Calculated properties

When vacancy-assisted diffusion of substitutional Sn on Ga sites in zinc-blende GaAs in F-43m (path: the lowest for long-range travel, charge -2) is calculated with PBEsol (remark: a rival form or path lies close; the same calculation in r2SCAN missed its lab check), the migration volume (positive if pressure raises the barrier) is 2.6 Å³, the minimum ∂E_m/∂ε_biax over orientations, (001) plane, tensile strain positive is -59 meV/%, the strain derivative of the migration barrier for biaxial strain in the (001) plane (tensile positive), maximum over orientations is 63 meV/%, the lower limit over orientations of the slope of hopping barrier versus tensile strain, uniaxial loading along [110] is -29 meV/% and the maximum strain derivative of the migration barrier over orientations, uniaxial stress along [110] (tensile strain positive) is 48 meV/%. We ran HSE06 ΔSCF on r2SCAN geometries on the complex formed by a Li dopant on a Zn site and a S dopant on an O site in wurtzite ZnO (charge -1, atom: Li with 3 O at 1.93 to 1.94 Å and 1 S at 2.27 Å, part of the defect) (remark: such values missed their lab check, which had only other elements) and found that its ΔE_B(Li 1s) relative to Li_Zn (q = -1) is -0.11 eV. We ran r2SCAN-D4//ωB97X-D3(BJ) on the gas-phase DI channel e⁻ + GeH2Cl2 → 2e⁻ + GeH2Cl⁺ + Cl (remark: not checked against measurements) and found that its reaction threshold energy from thermochemistry at 0 K is 12.13 eV. We ran r2SCAN ΔSCF on an In atom (with a share of the trapped electrons; neighbours O at 2.05, 2.10 and 2.24 Å; nearest metal Ga at 2.62 Å; 2.09 Å from the defect) at an O vacancy holding one H (charge -1; as H on metal; the missing O was bonded to 2 In, 1 Ga and 1 Zn; nearest metals Ga at 2.1 Å, In at 2.1 Å, Zn at 2.4 Å, In at 2.5 Å and In at 3.6 Å) in amorphous In-Ga-Zn oxide (In:Ga:Zn = 3:2:1) (remark: not checked against measurements; a learned potential made the glass; metals trap two of the electrons, and in HSE06 such forms are almost never as stable as charge +1; includes a lasting rearrangement of the glass; without the cell's charged background, about 0.2 eV higher per unit of positive charge) and found that its In 3d XPS binding energy shift vs. the mean over In atoms in the defect-free film is -0.08 eV.